[PBE0-D3(BJ) on r2SCAN+rVV10 geometries] normal-density SiO2 continuous random network generated by bond switching, reaction Si-O + NH3 → Si-NH2 + H-O of one molecule with one Si-O bond, on average for 3 bonds taken as representative (remark: barely checked against measurements; the glass is a bond-switching model; probably about 0.2 eV too low, to judge by coupled cluster on molecules; at some sites the attacked bond doesn't fully break): transition-state energy relative to the gas-phase molecule and pristine glass = 1.88 eV